Simulation summary

| formula | symmetry | case | method | result |
|---|---|---|---|---|
| RbO3 | P2_1/c, monoclinic | - | r²SCAN | Rb a-axis RMS displacement at 298 K 0.158 Å; rms displacement of Rb along the b axis at 298 K 0.163 Å; √⟨u_c²⟩ of Rb at 298 K 0.163 Å; O a-axis RMS displacement at 298 K 0.194 Å; rms displacement of O along the b axis at 298 K 0.198 Å; √⟨u_c²⟩ of O at 298 K 0.185 Å |
| SnSrTeO6 | P312, trigonal | at 600 K | r²SCAN | median heat-carrier speed in the least thermally conductive direction 1.6 km/s; median lifetime of the phonons responsible for heat conduction along the hardest heat-flow direction 6.6 ps |